DFT results

Calculations on the gas-phase ion-pair formation e⁻ + ZnHMe → ZnMe⁺ + H⁻ + e⁻ with PBE0-D3(BJ)//ωB97X-D3(BJ) (remark: not checked against measurements) yield a thermochemical threshold energy at 0 K of 9.95 eV.

With DFT-r2SCAN, we obtain for amorphous indium zinc oxide (1:2 In:Zn) with one O replaced by N (remark: a learned potential made the glass; not checked against measurements, and a related check on crystals missed; a single hole may be bound too weakly) a standard deviation over sites of the effective correlation energy U of 0.41 eV.

Calculations on a Ga atom (bonded to 4 O; 3.36 Å from the defect) at interstitial H (charge -1; as H on metal; nearest metals Ga at 1.6 Å, Ga at 2.5 Å, In at 2.7 Å, Ga at 2.9 Å and Ga at 3.4 Å) in amorphous mixed oxide of indium, gallium and zinc in the atomic proportions 1:4:1 with DFT-r2SCAN (remark: not checked against measurements; a learned potential made the glass; usually not the lowest form at this charge; without the cell's charged background, about 0.2 eV higher per unit of positive charge; with the core hole its sign may differ) yield an initial-state Ga 1s binding-energy shift (relative to its element's mean in the defect-free film) of 0.06 eV and an initial-state Ga 1s binding-energy shift (relative to the same atom without the defect) of 0.06 eV.

With r²SCAN on r²SCAN+rVV10 geometries, we obtain for the reaction Si-Si + H2O → Si-OH + H-Si of one molecule with one Si-Si bond in amorphous SiO_x (x = 1.75) in a supercell of composition Si40O70 (mean over 3 typical bonds) (remark: barely checked against measurements; the glass is a bond-switching model; probably about 0.2 eV too low, to judge by coupled cluster on molecules; many such bonds gave no path) a transition-state energy (relative to the free gas and the empty glass) of 1.85 eV and an activation barrier (from the molecule's lowest state beside the bond) of 1.97 eV.

With PBE0-D3(BJ)//ωB97X-D3(BJ), we obtain for the gas-phase dissociative ionization e⁻ + SnMe(NMe2)2 → Sn(NMe2)2 + CH3⁺ + 2 e⁻ (remark: not checked against measurements) a thermochemical threshold energy at 0 K of 10.98 eV.

When NbSi2 (P6222) is measured, the work function is 4.19 eV (298 K). Calculations on the (10-10) facet of NbSi2 (niobium disilicide) (P6422, No. 181) (outer planes as cut: Si/Si2/Nb/Si2 at depths of 0.0/0.7/1.3/2.0 Å) with r²SCAN+rVV10//rev-vdW-DF2 (remark: not checked against measurements) yield a work function of 4.77 eV.

With ωB97M(2)//PBE0-D3(BJ), we obtain for the gas-phase reaction LaF3 + H2O → LaF2(OH) + HF (remark: not checked against measurements) a reaction enthalpy at 298 K of 59.9 kJ/mol.

With DFT-r2SCAN, we obtain for Zr-doped polar orthorhombic (Pca2_1) HfO2 with Zr on 25% of cation sites, the dopants filling adjacent cation planes normal to the polar phase's c axis in turn (stress-free, Hf24Zr8O64 cell, uniform polarization reversal through the tetragonal structure) (remark: the same calculation in r2SCAN+rVV10 missed its lab check; real films switch at far lower fields) an intrinsic coercive field from the path's steepest slope (forward) of 17.0 MV/cm and an intrinsic coercive field from the path's steepest slope (backward) of 16.8 MV/cm.